PBE+D3(BJ) run on Sn2NBr (space group Pmn21) finished: E_f = -0.27 eV/atom
PET-OMat-S (machine-learned potential) run on Cd2STe (space group No. 156) finished: C44 = 11.39 GPa, isotropic Poisson ratio (VRH) = 0.352, polycrystalline P-wave velocity = 3.408 km s⁻¹, shear sound speed (polycrystalline) = 1.628 km s⁻¹, θD from the mean sound velocity = 173.5 K
HSE03 run on MgO(110) slab, 16.5 Å film finished: calculated minimum vertical band gap = 3.228 eV; vs measured: bulk MgO (rocksalt, Fm-3m): band gap 7.5 eV (approximate value)
PBE+D3(BJ) run on PbZnSeTe (space group No. 160), 2D sheet, 1 layer finished: average distance from each atom to its closest neighbor = 2.694 Å, height difference Δz between the highest and lowest atoms = 5.008 Å, lattice parameter a = 4.248 Å
DFT-PBE run on TiTaNbC3(11-20) slab (space group No. 156), 6.2 Å film (remark: doubtful: it includes the strain energy of another functional's geometry) finished: surface energy = 3.46 J/m2
RPBE run on layered perovskite Rb2MgF4, gold substituting for magnesium (AuMg), 1 in 5 finished: total spin moment per cell = 1 μB, max. atomic spin moment ms = 0.620 μB
PBE+D3 run on Ge3Si3N8 (space group Pm), neutral Ge vacancy (site 2 of 3), 42-atom cell finished: total spin moment per cell = 4.001 μB, max. atomic spin moment ms = 0.723 μB
PBE+D3(BJ) run on In3GaSe4 (space group No. 8), 2D sheet, 1 layer (remark: doubtful) finished: ionisation energy = 5.89 eV
vdW-DF-cx run on GeC (space group No. 44), 2D sheet, 2 layers finished: calculated electronic band gap = 0.00 eV
HSE06@PBE run on rocksalt SrSe finished: calculated electronic band gap = 3.09 eV; vs measured: band gap 3.81 eV (NaCl structure, 2 K, indirect, X-Gamma)
DFT-r2SCAN run on HfSn2Se6 (space group No. 12), neutral selenium monovacancy (VSe) (next to 1 Hf and 2 Sn), 27-atom cell, from the pure elements (remark: doubtful: it includes the strain energy of another functional's geometry) finished: formation energy E_f = 1.82 eV
CHGNet 0.3.0 (machine-learned potential) run on Pb3Sn (space group No. 194) (remark: doubtful: it relaxed to a cell whose proportions differ from the given one's by over 8%) finished: cell volume per atom = 31.5 Å^3/atom
DFT-PBEsol run on NaO4I (space group No. 15), fluorine substituting for oxygen (FO), 1 in 16 finished: total spin moment per cell = 1 μB, max. atomic spin moment ms = 0.190 μB
PBE+D3 run on Zn5S3Te2 (space group C2), neutral Te vacancy, 40-atom cell, from the pure elements (remark: doubtful: it includes the strain energy of another functional's geometry) finished: formation energy E_f = 2.85 eV
WC run on GaVC2(11-20) slab (space group No. 186), 8.2 Å film finished: ionisation energy = 4.30 eV
DFT-PBE run on GaAlAsSb (space group No. 160), silicon substituting for arsenic (SiAs), under +0.8% of biaxial strain in the (0001) plane (on the ordered crystal's own axes), 1 in 7 (remark: doubtful) finished: substitutional energy = 1.25 eV